Computed values

solid Fe(CO)5, molecular crystal, space group C2/c, 2 formula units per primitive cell | rev-vdW-DF2 | density ρ 1.884 g/cm3 | lattice parameter along the unique axis 6.717 Å | wavenumber of the softest optical mode at Γ 30 cm⁻¹
low-density a-InGaZnO4 (ρ = 5.24 g/cm³), In atom (bonded to 6 O at 2.09 to 2.41 Å), defect-free, quenched sample 7 | HSE06 on r²SCAN geometries (remark: such values missed their lab check, which had only other elements; a learned potential made the glass) | ¹¹⁵In NQCC (C_Q) -225 MHz
scission of C2H5* into C2H4* and H* on the (011) face of IrSi terminated by Si (axes b < a < c) | r²SCAN+rVV10//rev-vdW-DF2 (remark: not checked against measurements) | ΔE of reaction with adsorbates at infinite separation 0.32 eV
solid Al2(OtBu)6, molecular crystal, space group P-1, 1 formula unit per primitive cell, hypothetical packing copied from the In analogue, an ordered model of a disordered crystal | rev-vdW-DF2 | density ρ 1.096 g/cm3 | wavenumber of the softest optical mode at Γ 37 cm⁻¹
free-standing HfO2 slab (parent phase: polar orthorhombic Pca21, orientation: (001), cation layers: 6), polar axis c, with 2 × (O replaced by 2 F) on each face per 26 Å² cell, faces named by its polarization as cut | HSE06 on r²SCAN+rVV10 geometries (remark: not checked against measurements; the film left that phase as it relaxed, and what it became depends on the search; rough, as the bare film leaves this phase) | E_sub per substitution of 2 F for one O on the pristine slab, using HF and producing H2O (negative when energetically favoured) -2.383 eV
a Si dangling bond (backed by two Si and one O) near the interface of HfO2/SiO2 on Si(001), 0.6 Å into the Si from interface 1, the upper (001) face of Si against SiO2, total charge 0, reaction: Si-H → bare Si + H on a nearby anion | RPBE (remark: one path at one site in one model; the products have a lower arrangement; the same calculation in HSE06 missed its lab check) | barrier height for the reverse reaction 0.23 eV | ΔE = E_final − E_initial 2.82 eV
gas-phase reaction GeH2F2 → GeH2F + F | a collision-limit estimate on PBE0-D3(BJ) (remark: not checked against measurements) | log₁₀ of the upper-bound high-pressure-limit rate coefficient in s⁻¹ at 200 °C -40.2 | log₁₀ of the upper-bound high-pressure-limit rate coefficient in s⁻¹ at 300 °C -30.1 | log₁₀ of the upper-bound high-pressure-limit rate coefficient in s⁻¹ at 400 °C -23.1
wurtzite GaN with Mg on 25% of the cation sites and Ti on 25% of the cation sites, stress-free, one quasi-random Ga24Mg12Ti12N48 cell, single domain | LDA (remark: not checked against measurements) | piezoelectric tensor element e33 1.45 C/m² | piezoelectric tensor element e31 -0.48 C/m² | piezoelectric tensor element e15 -0.24 C/m² | e31,f -1.20 C/m²
amorphous Ga-Zn oxide (Ga:Zn = 1:5), O atom (neighbours Ga at 1.84 Å (which has 3 O), Zn at 1.95 Å (4 O), Zn at 1.96 Å (4 O); 2.88 Å from the defect) at an O vacancy (charge +1; the missing O was bonded to 1 Ga and 2 Zn; nearest metals Ga at 1.8 Å, Zn at 2.0 Å, Zn at 2.7 Å, Zn at 2.8 Å and Zn at 2.8 Å) | r2SCAN (remark: not checked against measurements; a learned potential made the glass; this form is never the stable one in HSE06) | isotropic ¹⁷O hyperfine constant a_iso -41.2 MHz | ¹⁷O hyperfine tensor eigenvalue closest to zero -27.7 MHz | ¹⁷O hyperfine tensor eigenvalue of second-largest magnitude -28.0 MHz | principal ¹⁷O hyperfine coupling constant of largest magnitude -68.0 MHz
Si(111) with one H on each top Si atom, etch step (*Si)SiH(OH)2 + H2O(g) → *SiH + SiH(OH)3(g) (H2O breaking the last Si-Si back bond), 1.15 nm² cell | transition-state theory on ωB97M-V//r²SCAN+rVV10 with a CCSD(T) cluster correction (remark: r2SCAN+rVV10 missed its lab check on barriers) | log10(rate/s⁻¹) per free site, from the gas at 1 Torr and 25 °C -16.5 | log10(rate/s⁻¹) per free site, from the gas at 1 Torr and 250 °C -8.6 | log10(rate/s⁻¹) per free site, from the gas at 1 Torr and 600 °C -4.2 | log10 k_ads→TS (s⁻¹) at 25 °C, adsorbed state as reactant -11.6 | log10 k_ads→TS (s⁻¹) at 250 °C, adsorbed state as reactant -1.5 | log10 k_ads→TS (s⁻¹) at 600 °C, adsorbed state as reactant 3.9
hexagonal Ti (space group P63/mmc, no. 194), randomly distributed P_Ti substitutional defects, 3.1 per 100 lattice sites | PBEsol | shortest P–P distance 3.13 Å | smallest separation between any phosphorus atom and its nearest titanium neighbour 2.57 Å | shortest Ti–Ti distance 2.60 Å
amorphous In-Ga-Zn oxide (In:Ga:Zn = 4:2:3), O atom (bonded to 2 In and 1 Zn at 1.91 to 2.06 Å), defect-free, quenched sample 3 | LAK on r²SCAN geometries (remark: such values missed their lab check; a learned potential made the glass) | ¹⁷O quadrupole coupling C_Q (eQV_zz/h) 4.46 MHz
rhombohedral LaAlO3 (space group R-3c), vacancy of O, charge +2, atom: O with 2 Al at 1.77 to 1.89 Å and 4 La at 2.58 to 2.87 Å, 3.8 Å from the defect | HSE06 ΔSCF on r²SCAN geometries (remark: such values missed their lab check) | O 1s XPS chemical shift relative to the defect-free host 0.68 eV
zinc-blende GaAs, Ag(Ga) defect, charge -2, no free-carrier scattering | PBEsol (partly with r²SCAN force constants) + T-matrix and Boltzmann transport (remark: the same calculation in r2SCAN missed its lab check on dopants that give free carriers; the defect's scattering is probably a little low) | concentration of defects at which the phonon thermal conductivity at 300 K falls by 10% 6.8e+18 per cm³ | concentration of defects at which the phonon thermal conductivity at 300 K falls by 50% 1.9e+20 per cm³
elementary step WO(OH)* + * → WO* + OH* on tetragonal WSi2(112) with Si termination | harmonic transition-state theory on rev-vdW-DF2 (remark: this method missed its lab check on barriers) | log10 k_f(200 °C) in s⁻¹ 7.8 | log10 k_f(300 °C) in s⁻¹ 8.6 | log10 k_f(400 °C) in s⁻¹ 9.2 | log10 of the reverse reaction rate per site in s⁻¹ at unit coverages and 300 °C 6.4
Ir(111)/Si-terminated 3C-SiC(111) coincidence interface containing S, one solute atom per 0.77 nm², matched at 4:3 surface cells, rotated by 30°, SiC strained by 1.9% and 1.9% | PBEsol (remark: not checked against measurements; an idealized interface, with no sites tried inside the SiC) | E_seg,min (from a bulk Ir substitutional site, negative if bound) -0.98 eV